Simulation summary

Crystal, Space group, Theory, Remark, Energy of mixing from BaGa2 and BaGe2 in the P6/mmm structure [meV/atom]
BaGaGe, P-6m2, MACE-MPA-0 (machine-learned potential), doubtful: the cell and its end members may not have kept one structure, -65.85